Formula; Space group; Theory; Remark; Mixing energy relative to MgTe and CaTe in the P63mc structure [meV per atom]
trigonal Ca5 Mg1 Te6; P31m; DFT-PBEsol; doubtful: the cell and its end members may not have kept one structure; 20.38
Ca2MgTe3; Cmcm; DFT (r2SCAN); doubtful: the cell and its end members may not have kept one structure; 42.30